Q: What does RPBE on rescaled r2SCAN geometries give for cleavage along a (100) plane doped with V at Ti sites in TiN (Fm-3m) (2.79 V/nm² (1 per 4 in-plane primitive cells), charge-neutral cell, cleaved between planes 2.12 Å apart, Ti and N in the outermost layer of both faces) (remark: not checked against measurements)?
A: The E_seg per V atom (bulk → relaxed cleavage surface, negative values weaken cohesion) is 0.13 eV, the relative change in relaxed W_sep vs. the pure crystal is 2.7 % and the relaxed work of separation W_sep (both surfaces combined) is 2.10 J/m^2.